Simulation summary

According to HSE06, Al on Ti's site in anatase TiO2 [I41/amd] (charge +1, spin 1, about Cs symmetry, nucleus: Ti with 6 O at 1.85 to 2.10 Å, 2.1 Å from the atom with the most spin) (remark: a lower, rearranged state exists) has a principal ⁴⁷Ti hyperfine value (smallest in size) of 1.47 MHz, a principal ⁴⁷Ti hyperfine value (middle in size) of 1.74 MHz, a principal ⁴⁷Ti hyperfine value (largest in size) of 1.82 MHz and a core-polarization part of the isotropic ⁴⁷Ti hyperfine coupling of -0.59 MHz.